Computed values

- Ca2NiCu3Sn4 (#115): r²SCAN width of the hyperbolic region 0.00 eV, average interband ε₂ between 800 and 2500 nm 32
- IrCu5Al6 (Immm): r²SCAN width of the hyperbolic region 0.00 eV, average interband ε₂ between 800 and 2500 nm 36
- ordered Ta0.5Nb0.5Pd (#47): r²SCAN width of the hyperbolic region 0.00 eV, average interband ε₂ between 800 and 2500 nm 41
- Ca4Cu3Ag (Pmm2): r²SCAN width of the hyperbolic region 0.00 eV, average interband ε₂ between 800 and 2500 nm 26
- Sc3Rh2Cu (#123): r²SCAN width of the hyperbolic region 0.00 eV, average interband ε₂ between 800 and 2500 nm 30
- Sc3Ag2Al (#65): r²SCAN width of the hyperbolic region 0.00 eV, average interband ε₂ between 800 and 2500 nm 23
- In2Ta2NbSe6 (#155): r²SCAN width of the hyperbolic region 0.25 eV, average interband ε₂ between 800 and 2500 nm 3.8
- Co5Ga3 (#65): r²SCAN width of the hyperbolic region 0.00 eV, average interband ε₂ between 800 and 2500 nm 31
- Au8Al2Si (#71): r²SCAN width of the hyperbolic region 0.00 eV, average interband ε₂ between 800 and 2500 nm 43
- Y2Al (Pnma): r²SCAN width of the hyperbolic region 0.00 eV, average interband ε₂ between 800 and 2500 nm 34
- Sr2Pd4CuSb3 (#115): r²SCAN width of the hyperbolic region 0.00 eV, average interband ε₂ between 800 and 2500 nm 22
- Nb3CoAl3Si2 (#189): r²SCAN width of the hyperbolic region 0.00 eV, average interband ε₂ between 800 and 2500 nm 39
- Cu5Au2Al2 (#12): r²SCAN width of the hyperbolic region 0.00 eV, average interband ε₂ between 800 and 2500 nm 43
- Ba2Pd4Sb3P (P-4m2): r²SCAN width of the hyperbolic region 0.00 eV, average interband ε₂ between 800 and 2500 nm 30
- ScSnH (#187): r²SCAN width of the hyperbolic region 0.60 eV, average interband ε₂ between 800 and 2500 nm 7.2
- YMg6Zn2 (#123): r²SCAN width of the hyperbolic region 0.00 eV, average interband ε₂ between 800 and 2500 nm 40
- Sc3AgGa2 (#123): r²SCAN width of the hyperbolic region 0.00 eV, average interband ε₂ between 800 and 2500 nm 32
- Mg2IrAu (#139): r²SCAN width of the hyperbolic region 0.00 eV, average interband ε₂ between 800 and 2500 nm 26
- tantalum trisulphide (#11): r2SCAN+rVV10 width of the hyperbolic region 1.39 eV, average interband ε₂ between 800 and 2500 nm 4.1
- CaGeP (#129): r²SCAN width of the hyperbolic region 0.71 eV, average interband ε₂ between 800 and 2500 nm 1.8
- La4HfAs5 (#79): r2SCAN+rVV10 width of the hyperbolic region 0.00 eV, average interband ε₂ between 800 and 2500 nm 3.0
- SrCu3Ge (#129): r²SCAN width of the hyperbolic region 0.00 eV, average interband ε₂ between 800 and 2500 nm 20
- YScPd4Sn2 (#166): r²SCAN width of the hyperbolic region 0.00 eV, average interband ε₂ between 800 and 2500 nm 27
- Zr4SbAs2P (#187): r²SCAN width of the hyperbolic region 0.00 eV, average interband ε₂ between 800 and 2500 nm 37
- YAu2 (#63): r²SCAN width of the hyperbolic region 0.00 eV, average interband ε₂ between 800 and 2500 nm 43
- CaAu4Si2 (#65): r²SCAN width of the hyperbolic region 0.00 eV, average interband ε₂ between 800 and 2500 nm 19
- Ag5AsSe6 (C2/m): r²SCAN width of the hyperbolic region 0.00 eV, average interband ε₂ between 800 and 2500 nm 35
- AgAl2 (#156): r²SCAN width of the hyperbolic region 0.00 eV, average interband ε₂ between 800 and 2500 nm 88
- Mg2Pd3Ga (#65): r²SCAN width of the hyperbolic region 0.00 eV, average interband ε₂ between 800 and 2500 nm 13
- BaZn2In2 (I4/mmm): r²SCAN width of the hyperbolic region 0.00 eV, average interband ε₂ between 800 and 2500 nm 22
- Yb(NH2)2 (#141): r²SCAN width of the hyperbolic region 0.00 eV, average interband ε₂ between 800 and 2500 nm 1.7
- Ca2Ir2In3Ga (#8): r²SCAN width of the hyperbolic region 0.00 eV, average interband ε₂ between 800 and 2500 nm 27